Q: What does DFT (r2SCAN) give for orthorhombic Sn₂IF₃ in Cmcm?
A: The first-neighbor distance r(Sn–F) is 2.13 Å and the first-neighbor distance r(Sn–I) is 3.52 Å.

Q: What does DFT (r2SCAN) give for trigonal Ba₃ZrSn₂O₉ in P3̄m1 (600 K)?
A: The percentage ratio of third-order to harmonic forces under classical thermal sampling is 20, the four-phonon scattering as a percentage of all scattering of heat-carrying phonons is 19 and the percent of lattice heat conduction due to interband phonon tunneling is 19.

Task: estimate the hybrid DFT (HSE06) result for cubic CaHfF₆ in Fm3̄m.
Answer: optical dielectric constant 1.82, n 1.35, birefringence magnitude 0.000, optical reflectivity at photon energies below Eg 0.022 and electronic polarizability 7.89 Å³ per formula unit

Task: estimate the r2SCAN and r2SCAN+rVV10 result for orthorhombic Y₃AlSe₆ in Cmc2₁ (remark: signs depend on the cell's orientation).
Answer: electro-optical coefficient r33 2.39 pm/V, electro-optical coefficient r23 -1.47 pm/V, electro-optical coefficient r42 -1.08 pm/V, electro-optical coefficient r51 -0.87 pm/V and electro-optical coefficient r13 -0.82 pm/V

Task: estimate the r2SCAN+rVV10 and r2SCAN result for monoclinic niobium oxide diiodide (NbOI₂) in C2 (remark: signs depend on the cell's orientation).
Answer: piezoelectric modulus e34 0.09 C/m2 and piezoelectric modulus e36 -0.02 C/m2

Q: What does DFT (r2SCAN) give for trigonal CaTiTeO₆ in P312 (300 K)?
A: The frequency ω at which the normalized cumulative κL reaches 50% is 78 cm^-1 and the frequency ω at which the normalized cumulative κL reaches 90% is 188 cm^-1.

Task: estimate the DFT (r2SCAN) result for BiAsO4 in I41/a (at 600 K).
Answer: a-axis κph within one 100 nm crystallite 1.5 W/mK, lattice thermal conductivity κL of an individual 100 nm crystallite along the b axis 1.5 W/mK and c-axis κph within one 100 nm crystallite 1.1 W/mK

Task: estimate the r2SCAN+rVV10 result for triclinic ScPSe₂S₂ in P1̄ (300 K).
Answer: frequency ω at which the normalized cumulative κL reaches 50% 36 cm^-1 and frequency ω at which the normalized cumulative κL reaches 90% 102 cm^-1

Task: estimate the DFT (r2SCAN) result for triclinic Y₆CrSi₂S₁₄ in P1.
Answer: specific heat capacity at constant volume cV (T = 298 K) 0.467 J g⁻¹ K⁻¹

Q: What does DFT (r2SCAN) give for rhombohedral Ga₂Ti₅N₃ in R3̄m?
A: The dimensionless electron–phonon coupling (EPC) strength λ is 0.55, the partial λ of the lowest three phonon branches relative to λ_tot is 8 %, the critical temperature for superconductivity is 3.8 K, the superconducting critical temperature Tc (anisotropic calculation) is 7.0 K, the McMillan Tc is 4.4 K and the superconducting transition temperature from the Allen–Dynes formula is 4.5 K.

Q: What does DFT (r2SCAN) give for LiScGeO4 in Pnma?
A: The Li root mean square displacement (1D RMSD) at 298 K is 0.171 Å, the Sc root mean square displacement (1D RMSD) at 298 K is 0.068 Å, the Ge root mean square displacement (1D RMSD) at 298 K is 0.067 Å and the O root mean square displacement (1D RMSD) at 298 K is 0.087 Å.

Q: What does DFT (r2SCAN) give for La3GaOS5 in Pnma (at 600 K)?
A: The median phonon MFP for thermal transport is 12 nm, the median group velocity vg of the heat carriers is 2.4 km s⁻¹ and the median lifetime of heat-carrying phonons is 4.5 ps.